Calculated properties

* CoFe2Ni9 (P4/mmm): MACE-MPA-0 (machine-learned potential) volume 11.1 Å³/atom
* trigonal Pb2NbS5Se (P3m1): rev-vdW-DF2 formation energy -0.35 eV/atom
* Hg2Mg2SSe3 (P3m1): DFT-PBEsol volume 26.6 Å³/atom
* rhombohedral Li2SiSeO6 (R3): PBE0+SOC volume 9.0 Å³/atom
* monoclinic AlIn3N3As (Pm), +2.4% biaxial strain parallel to (100): DFT-r2SCAN longest distance from As to its first shell of neighbours 2.598 Å, strain normal to the (100) plane -1.516 %
* cubic Au3Ge (Pm-3m): DFT-r2SCAN density of states within about 0.2 eV of the Fermi level 0.284 states/eV per atom, mean Fermi velocity 9.500 10⁵ m/s, shear modulus (Hill average) 2.75 GPa, Young's modulus (Hill average) 8.18 GPa, energy relative to the Pmmn structure 49.17 meV/atom, Poisson's ratio (Hill average) 0.489
* tetragonal Pt3RuZr2Si4 (P-4m2), at 15 GPa: SG4 calculated band gap 0.00 eV
* cubic AlFe2Hf (Fm-3m), under uniaxial strain of +1% in the [110] direction: HISS density of states within about 0.2 eV of the Fermi level 0.384 states/eV per atom, spin polarisation near the Fermi level -99.09 %, largest spin moment on one atom 0.690 μB
* monoclinic NbTaLa2N4O2 (Pm): MACE-MPA-0 (machine-learned potential) bulk modulus 154 GPa
* Ta7W (C2/m), +6.75% shear strain between [010] and [001]: DFT-PBEsol density of states within about 0.2 eV of the Fermi level 1.138 states/eV per atom, energy relative to the unstrained cell 17.98 meV/atom, shear stress 4.917 GPa
* Si2CN4 (Aea2), -0.5% uniaxial strain along [010]: DFT-r2SCAN energy relative to the unstrained cell 0.397 meV/atom, uniaxial stress, positive in tension -1.915 GPa
* tetragonal CdMnSrP (P4/nmm), using the SrMnZnP cell parameters: DFT-HSE06 density of states within about 0.2 eV of the Fermi level 0.337 states/eV per atom, spin polarisation near the Fermi level -40.47 %, largest spin moment on one atom 4.309 μB
* rhombohedral Co9WTa2 (R3m), +1.5% biaxial strain parallel to (10-10): EAM (force field) energy relative to the unstrained cell 3.380 meV/atom, mean in-plane stress, positive in tension 2.888 GPa
* SnPt2S3Se3 (P3m1), -2.4% biaxial strain in the (0001) plane, other dimensions held: EV93 hole mass (harmonic mean over directions) 0.612 m_e
* monoclinic Cd2Zn2S2SeTe (C2): GAM onset of strong absorption (10 per μm) 2.490 eV, reflectance at 589 nm 23.84 %, refractive index at 589 nm 2.886, extinction coefficient at 589 nm 0.239, refractive index at 193 nm 1.888, extinction coefficient at 193 nm 1.637
* monoclinic Cd3AsCl3 (Pm): DFT-HSE06 mean electron effective mass 0.22 m_e
* rhombohedral Cu4Nb (R-3m): r²SCAN+rVV10 density of states within about 0.2 eV of the Fermi level 0.433 states/eV per atom
* Hf3Mo4N7 (C2/m): MACE-MPA-0 (machine-learned potential) bulk modulus 285 GPa
* Mn5Zn (Cmmm), on the lattice of Mn5Al: DFT-PBEsol density of states within about 0.2 eV of the Fermi level 0.972 states/eV per atom, spin polarisation near the Fermi level 53.44 %, shear modulus (Hill average) 76.07 GPa, Young's modulus (Hill average) 203.5 GPa, largest spin moment on one atom 2.533 μB, Poisson's ratio (Hill average) 0.337
* face-centered cubic Pd: GFN1-xTB (tight binding) bulk modulus 149 GPa; vs lab value: bulk modulus = 189 GPa (fcc, 293 K, adiabatic)
* Ta3Cu5 (Cmmm), on the lattice of Ta3Co5: DFT-PBEsol mean distance to the nearest neighbour 2.525 Å, mean distance from the Cu site to its 12 nearest neighbours 2.627 Å
* trigonal SnPbMgTe3 (P3m1), under uniaxial strain of -1.5% in the [0001] direction: DFT-HSE06 calculated band gap 0.48 eV
* tetragonal SnPb2SiP4 (I-4): PET-OMAD-S (machine-learned potential) (remark: without LO-TO splitting) highest zone-center phonon frequency 463 cm-1
* 3R-NbS2 (R3m), at 4 GPa: r²SCAN+D3(BJ) volume 18.0 Å³/atom